DFT results

When S1 Se7 Ta1 W3 (Cm) is calculated with r²SCAN+D3(BJ), the E_f is -0.72 eV atom⁻¹.
When S2 Se4 Ta1 W2 (P3m1) is calculated with HSE06 hybrid DFT (remark: doubtful: it includes the strain energy of another functional's geometry), the E_f is -0.55 eV atom⁻¹.